DFT results

The La_Ta defect in tetragonal MoTaN (space group P4/nmm) (25% La-doped) was studied in DFT (PBEsol), where its density of states within about 0.4 eV of the Fermi energy equals 0.363 states/eV per atom.
Within r2SCAN+rVV10, Mn substituting for Ni (next to 12 Ni) in Ni3Fe (space group P4/mmm) (1 in 24) is found to have a density of states within about 0.4 eV of the Fermi energy of 0.833 states/eV per atom, a spin polarization P close to the Fermi level of -65.60 %, a net μ_spin per cell of 42.54 μ_B and a largest local magnetic moment (spin contribution) of 3.635 μ_B.
Within DFT (PBEsol), a trigonal GaSiO3(11-20) slab (space group P-31m) (film 9.4 angstroms in thickness) is found to have a calculated bandgap energy of 3.27 eV.
orthorhombic Ga2Mg4Sr (space group Cmmm) was studied in DFT-LDA (remark: doubtful: it includes the strain energy of another functional's geometry), where its formation energy equals -0.25 eV per atom.